Simulation summary

K3NdV2O8(100) surface (P21/m, no. 11), top layer half a layer of K, then O / r²SCAN / surface energy: 0.40 J m-2
Li3In2(10-11) surface (R-3m, no. 166), top layer Li, then In, Li and In / r²SCAN / surface energy: 0.76 J m-2
C9H4FeN2O4(10-3) surface (P21/c, no. 14), top layer O (out of ON), then H, C (out of FeC2ON), half a layer of C4O2H2, FeCON (out of FeC2ON), C2OH, ON, C6H2, N (out of ON) and C2OH / r²SCAN+rVV10 / surface energy: 0.33 J m-2
Ba4Sc3O10(001) surface (I4/mmm, no. 139), top layer O, then Ba / r²SCAN / surface energy: 0.50 J m-2
CuSeO4·5H2O(011) surface (P-1, no. 2), top layer O (out of OH2), then 2 H (out of OH2) and H / r²SCAN+rVV10 / surface energy: 0.34 J m-2
Pr(HPO3)(H2PO2)·2H2O (P212121), (001) surface, ending in H over H and H / r²SCAN+rVV10 / surface energy: 0.18 J m-2
BaAg2Ge2(001) surface (I4/mmm, no. 139), top layer half a layer of Ba, then Ge / r²SCAN / surface energy: 1.01 J m-2
L21 ScPd2In(111) surface, top layer half a layer of In, then Pd / r²SCAN / surface energy: 1.57 J m-2